Q: What does r2SCAN on HSE06 geometries give for a Mg-for-Hf substitution paired with a Sn-for-Hf substitution in monoclinic HfO2 (P21/c) (charge -1, spin 1/2, about C1 symmetry, nucleus: Hf with 7 O at 2.03 to 2.21 Å, 2.17 Å from the atom with the most spin) (remark: this charge is never the stable one; the isotropic part lacks core polarization)?
A: The ¹⁷⁷Hf isotropic hyperfine parameter a_iso is -19.3 MHz and the axial part (A∥ − A_iso)/2 of the ¹⁷⁷Hf hyperfine tensor is -0.77 MHz.